The band of the C-C stretch of CH3 bonded to C (one mode per cell) at the reacting site after the step O-SiMe3* + ZnEt2 → O-ZnEt* + SiMe3Et (earlier: SiMe3(NMe2) binds at O-H and loses NMe2 as HNMe2) on Q³ α-cristobalite SiO2(101) surface (4.9 SiOH nm⁻²) (1.6 nm² cell) was studied in rev-vdW-DF2 (remark: not checked against measurements; the product may have lower forms), where its infrared intensity (per cell, field normal to the surface) equals 0.0 km/mol.